YScZr2N4 [No. 74] | r2SCAN meta-GGA | DOS at the Fermi level 0.24 per eV per atom
Ta4Nb5Mo [No. 123] | r2SCAN meta-GGA | DOS at the Fermi level 1.22 per eV per atom